We ran HSE06 on Fe on Ga's site next to Li on Ga's site in beta-Ga2O3 (space group C2/m) (charge -1, spin 2, on the Ga site with 4 O at a mean 1.84 Å and the Ga site with 6 O at a mean 2.00 Å, about C1 symmetry, nucleus: O with 2 Ga at 1.84 to 1.85 Å and 1 Fe at 1.93 Å, 1.93 Å from the atom with the most spin) and found that its ¹⁷O A-tensor eigenvalue of smallest magnitude is -11.9 MHz, its ¹⁷O A-tensor eigenvalue of intermediate magnitude is -15.8 MHz, its largest-magnitude principal value of the ¹⁷O hyperfine tensor is -18.1 MHz and its core correction A$_{1c}$ to the ¹⁷O Fermi-contact hyperfine coupling is 2.20 MHz.
When the Si–Cl complex (Si$_\text{Zr}$–Cl$_\text{O}$) in m-zirconium(IV) oxide (charge 0, spin 1/2, on the O site with 3 Zr at a mean 2.09 Å, about C1 symmetry, nucleus: O with 4 Zr at 2.14 to 2.30 Å, 3.83 Å from the atom with the most spin) is calculated with HSE06 (remark: this charge is never the stable one), the ¹⁷O A-tensor eigenvalue of smallest magnitude is 2.05 MHz, the ¹⁷O A-tensor eigenvalue of intermediate magnitude is 2.36 MHz, the largest-magnitude principal value of the ¹⁷O hyperfine tensor is -7.00 MHz and the core correction A$_{1c}$ to the ¹⁷O Fermi-contact hyperfine coupling is 1.92 MHz.
When a Ni-for-Al substitution (Ni$_\text{Al}$) in alpha-aluminum(III) oxide (space group R$\bar{3}$c, rhombohedral) (charge -2, spin 1/2, about C1 symmetry, nucleus: O with 3 Al at 1.79 to 1.88 Å and 1 Ni at 1.97 Å, 1.97 Å from the atom with the most spin) is calculated with HSE06, the ¹⁷O A-tensor eigenvalue of smallest magnitude is -15.4 MHz, the ¹⁷O A-tensor eigenvalue of intermediate magnitude is -15.7 MHz, the largest-magnitude principal value of the ¹⁷O hyperfine tensor is -28.6 MHz and the core correction A$_{1c}$ to the ¹⁷O Fermi-contact hyperfine coupling is 2.23 MHz.
When the Na–N complex (Na$_\text{Mg}$–N$_\text{O}$) in rock-salt magnesium monoxide (charge 0, spin 1, about C2v symmetry, nucleus: O with 6 Mg at 2.09 to 2.11 Å, 3.01 Å from the atom with the most spin, mean of 2 alike) is calculated with HSE06, the ¹⁷O A-tensor eigenvalue of smallest magnitude is 0.99 MHz, the ¹⁷O A-tensor eigenvalue of intermediate magnitude is 1.43 MHz, the largest-magnitude principal value of the ¹⁷O hyperfine tensor is 1.47 MHz and the core correction A$_{1c}$ to the ¹⁷O Fermi-contact hyperfine coupling is -0.16 MHz.
We ran HSE06 on C on O's site next to Ti on Hf's site in monoclinic HfO2 (space group P21/c) (charge +1, spin 1/2, on the O site with 3 Hf at a mean 2.08 Å, about C1 symmetry, nucleus: O with 2 Hf at 2.01 to 2.02 Å and 1 Ti at 2.23 Å, 2.59 Å from the atom with the most spin) (remark: this charge is never the stable one) and found that its ¹⁷O A-tensor eigenvalue of smallest magnitude is -4.39 MHz, its ¹⁷O A-tensor eigenvalue of intermediate magnitude is -4.74 MHz, its largest-magnitude principal value of the ¹⁷O hyperfine tensor is -21.6 MHz and its core correction A$_{1c}$ to the ¹⁷O Fermi-contact hyperfine coupling is 4.36 MHz.
When the N–Ge complex (N$_\text{O}$–Ge$_\text{La}$) in A-lanthanum sesquioxide (charge +1, spin 1/2, on the O site with 4 La at a mean 2.39 Å, about C1 symmetry, nucleus: O with 5 La at 2.41 to 2.90 Å and 1 N at 2.75 Å, 2.75 Å from the atom with the most spin) is calculated with HSE06 (remark: this charge is never the stable one), the ¹⁷O A-tensor eigenvalue of smallest magnitude is -7.09 MHz, the ¹⁷O A-tensor eigenvalue of intermediate magnitude is -7.33 MHz, the largest-magnitude principal value of the ¹⁷O hyperfine tensor is -62.7 MHz and the core correction A$_{1c}$ to the ¹⁷O Fermi-contact hyperfine coupling is 16.4 MHz.
When the S–F complex (S$_\text{O}$–F$_\text{O}$) in low quartz (silicon(IV) oxide) (charge 0, spin 1/2, about C1 symmetry, nucleus: O with 2 Si at 1.61 Å, 5.04 Å from the atom with the most spin) is calculated with HSE06 (remark: this charge is never the stable one), the ¹⁷O A-tensor eigenvalue of smallest magnitude is -2.98 MHz, the ¹⁷O A-tensor eigenvalue of intermediate magnitude is -2.99 MHz, the largest-magnitude principal value of the ¹⁷O hyperfine tensor is -4.47 MHz and the core correction A$_{1c}$ to the ¹⁷O Fermi-contact hyperfine coupling is 0.28 MHz.
We ran HSE06 on the Y–Ta complex (Y$_\text{Hf}$–Ta$_\text{Hf}$) in hafnium zirconate (space group Pc, monoclinic) (polar orthorhombic phase, Hf and Zr in alternate (001) planes, charge +1, spin 1/2, about C1 symmetry, nucleus: O with 2 Hf at 2.12 to 2.21 Å, 1 Zr at 2.28 Å and 1 O at 2.33 Å, with the most spin) (remark: a lower, rearranged state exists) and found that its ¹⁷O A-tensor eigenvalue of smallest magnitude is 33.6 MHz, its ¹⁷O A-tensor eigenvalue of intermediate magnitude is 35.1 MHz, its largest-magnitude principal value of the ¹⁷O hyperfine tensor is -234 MHz and its core correction A$_{1c}$ to the ¹⁷O Fermi-contact hyperfine coupling is 77.0 MHz.